Mn(H2PO4)2 in #15 / r²SCAN+U+rVV10 / largest local moment 4.32 μB / saturation magnetization 0.00 T / energy advantage of parallel spin alignment over the best alternative arrangement -3 meV per magnetic atom
ordered Mn3Fe2Ge2.5Si0.5 in #1 / r²SCAN / largest local moment 3.41 μB / saturation magnetization 1.53 T / modulus of the electron spin polarization P(E_F) 30 % / energy advantage of parallel spin alignment over the best alternative arrangement 12 meV per magnetic atom
FeNi3Pt2 in #65 / r²SCAN / largest local moment 3.32 μB / saturation magnetization 0.98 T / modulus of the electron spin polarization P(E_F) 46 % / energy advantage of parallel spin alignment over the best alternative arrangement 56 meV per magnetic atom
LiFeGeO4 in #62 / r²SCAN+U / largest local moment 3.99 μB / saturation magnetization 0.00 T / energy advantage of parallel spin alignment over the best alternative arrangement -82 meV per magnetic atom
Ti7F27 in #1 / r²SCAN+U+rVV10 (remark: the magnetic order is undecided) / largest local moment 0.61 μB / saturation magnetization 0.02 T / energy advantage of parallel spin alignment over the best alternative arrangement 0.0 meV per magnetic atom
cupric chromate (CuCrO4) in #2 / r²SCAN+U+rVV10 / largest local moment 0.70 μB / saturation magnetization 0.00 T / energy advantage of parallel spin alignment over the best alternative arrangement -9 meV per magnetic atom
orthorhombic YFO in #62 / r²SCAN+U / largest local moment 3.94 μB / saturation magnetization 0.00 T / energy advantage of parallel spin alignment over the best alternative arrangement -206 meV per magnetic atom; vs measured: saturation magnetisation 0.0105 T (orthoferrite, single crystal)
Mn2TiGe in #225 / r²SCAN / largest local moment 3.16 μB / saturation magnetization 1.00 T / modulus of the electron spin polarization P(E_F) 15 %
Ti2V2Mn3Co in R-3m / r²SCAN / largest local moment 2.96 μB / saturation magnetization 0.36 T / modulus of the electron spin polarization P(E_F) 7 % / energy advantage of parallel spin alignment over the best alternative arrangement -51 meV per magnetic atom
KRh3O6 in #63 / r²SCAN (remark: the magnetic order is undecided) / largest local moment 0.12 μB / saturation magnetization 0.05 T / modulus of the electron spin polarization P(E_F) 47 % / energy advantage of parallel spin alignment over the best alternative arrangement 3 meV per magnetic atom
CuMg12Ni4ScO18 in #129 / r²SCAN+U / largest local moment 1.68 μB / saturation magnetization 0.00 T / energy advantage of parallel spin alignment over the best alternative arrangement -40 meV per magnetic atom
MnFeSb in #216 / r²SCAN / largest local moment 3.94 μB / saturation magnetization 0.43 T / modulus of the electron spin polarization P(E_F) 95 % / energy advantage of parallel spin alignment over the best alternative arrangement -173 meV per magnetic atom
trirutile Ta2VO6 / r²SCAN+rVV10 / largest local moment 2.04 μB / saturation magnetization 0.00 T / energy advantage of parallel spin alignment over the best alternative arrangement -17 meV per magnetic atom
Ag2Pd2O7 in Imma / r²SCAN (remark: the magnetic order is undecided) / largest local moment 0.25 μB / saturation magnetization 0.12 T / modulus of the electron spin polarization P(E_F) 33 % / energy advantage of parallel spin alignment over the best alternative arrangement 8 meV per magnetic atom
chromium(III) molybdate (Cr2Mo3O12) in #148 / r²SCAN+U / largest local moment 2.37 μB / saturation magnetization 0.00 T / energy advantage of parallel spin alignment over the best alternative arrangement -8 meV per magnetic atom
GdIn13TeSe20 in P1 / r²SCAN+rVV10 (remark: the magnetic order is undecided) / largest local moment 6.98 μB / saturation magnetization 0.09 T / energy advantage of parallel spin alignment over the best alternative arrangement 0.0 meV per magnetic atom